DFT results

compound; method; remark; diffusion activation energy along [1-10], including any defect formation [eV]; diffusion activation energy along [11-1], including any defect formation [eV]; change in diffusion activation energy from bulk to boundary (direction of lowest activation energy) [eV]; difference between grain-boundary and bulk activation energies plus segregation energy (lowest-barrier direction) [eV]
H diffusion along the Σ3(112)[1-10] symmetric tilt GB in fcc Ir; r²SCAN; this method missed its lab check; 0.16; 0.78; -0.14; -0.85